{"compound": "Cs3RbCl4", "space_group": "P4/mmm", "method": "rSCAN", "remark": "doubtful: it includes the strain energy of another functional's geometry", "energy difference ΔE with respect to the Cmmm arrangement having 33% dissimilar-atom pairs [meV per atom]": 0.491}